compound	space group	case	method	remark	result
PtIn2(101) surface	I4/mcm	4.2 Å thick film	AM05	-	N(E) within ~0.2 eV of E_F 0.626 states/eV per atom
CaNi4O8	R-3m	-	r2SCAN+rVV10	-	maximum atom-resolved spin moment 1.691 Bohr magnetons
Mg3Y3IrZn2	P31m	neutral zinc vacancy, 27-atom supercell	r2SCAN+SOC	-	N(E) within ~0.4 eV of E_F 0.828 states/eV per atom
Mg2CdO3	P2/m	-	SevenNet-l3i5+D3(BJ) (machine-learned potential)	-	bulk modulus B_0 155 GPa
GaAl4B3N8	Cm	neutral interstitial nitrogen, 48-atom supercell	HSE	doubtful: the cell isn't fully relaxed	calculated largest E_g near the Fermi energy 2.853 eV; calculated HOMO-LUMO gap 2.243 eV; net spin magnetisation per cell 1 Bohr magnetons; maximum atom-resolved spin moment 0.247 Bohr magnetons
CuPS	Pnma	neutral S-on-P antisite, 24-atom cell	mTASK	-	N(E) within ~0.4 eV of E_F 0.077 states/eV per atom
LaPdNiSb2(100) surface	P4/nmm	6.8 Å thick film	BEEF-vdW	doubtful: it includes the strain energy of another functional's geometry	γ_surf 0.86 J m-2
BaRh6Ge4	P-6m2	neutral Rh vacancy (5-fold site), 33-atom cell	GGA-PBEsol	-	N(E) within ~0.4 eV of E_F 0.414 states/eV per atom
PdTl2	I4/mcm	lithium substituting for palladium, 1 in every 8 substituted	r²SCAN	-	unit cell dimension a 6.800 angstrom; lattice parameter c 5.878 angstrom; average distance from the dopant site to its 10 nearest neighbors 2.939 angstrom; change in average atomic volume 0.492 %
Cd4SnSe5(100) surface	I4/mmm	4.0 Å thick film	r2SCAN+rVV10	-	ionisation energy 5.44 eV
FeZn2(001) surface	Cmcm	8.4 Å thick film	HISS	-	net spin moment 0.98 μB per atom
NbV2C2(11-20) surface	R-3m	10.5 Å thick film	HSE03	-	calculated band gap 0.00 eV
SbSe2	P-3m1	2D sheet, 2 monolayers	HSE06+D3(BJ)	-	N(E) within ~0.2 eV of E_F 0.453 states/eV per atom
La8SbP3Te4	R-3m	-	vdW-DF-cx	-	N(E) within ~0.4 eV of E_F 0.427 states/eV per atom
α-lead monoxide	-	indium substituting for lead, 1 in every 16 substituted	SCAN	-	net spin magnetisation per cell 1 Bohr magnetons; maximum atom-resolved spin moment 0.240 Bohr magnetons
Ti2Pt3S5Se5	P3m1	neutral S vacancy (site 2 of 5), 45-atom cell, from the pure elements	rVV10	-	formation enthalpy 1.75 eV